Formula & Space group & Case & Functional & Remark & Transition level above the valence band top at a hydrostatic volume change of -1.5% (0/-1) [eV] & Transition level above the valence band top at a hydrostatic volume change of +1.5% (0/-1) [eV] & Transition level above the valence band top at -2% biaxial strain in the (001) plane (0/-1) [eV] & Transition level above the valence band top at +2% biaxial strain in the (001) plane (0/-1) [eV] & Transition level above the valence band top at -1% strain under uniaxial stress along [100] in the most favourable orientation (0/-1) [eV] & Transition level above the valence band top at +1% strain under uniaxial stress along [100] in the most favourable orientation (0/-1) [eV] \\
\hline
wurtzite GaN & P63mc & P on N's site next to a vacancy of N, in its lowest form at each charge & HSE06 & not checked against measurements & 2.899 & 2.871 & 2.794 & 2.830 & 2.786 & 2.840 \\